* tetragonal Mo5RuAl2 (space group P-4m2), -0.8% biaxial strain in the (110) plane: DFT-PBEsol V/N 14.6 A^3/atom
* tetragonal Ga2AlSbAs2 (space group I-4m2): PET-OMAD-S (machine-learned potential) elastic stiffness coefficient c44 43.95 GPa, ν (Hill average) 0.261, Vickers hardness predicted by an empirical model 4.998 GPa, longitudinal wave speed c_L in a polycrystal 4.558 km/s, speed of sound (shear waves, polycrystal) 2.593 km/s, Debye temperature (elastic) 295.0 K
* monoclinic ordered Hf0.5Ti0.5VO4 (space group P2): DFT-PBEsol unit cell dimension a 5.378 Å, lattice constant b 5.389 Å, cell length c 5.491 Å, ρ_calc 5.448 g/cc, mean nearest-neighbor separation 1.917 Å, conventional unit cell angle β 119.1 °
* Co2Si (space group P63/mmc), at 16 GPa: rev-vdW-DF2 density of states N(E) averaged over approximately E_F ± 0.2 eV 0.776 states/eV per atom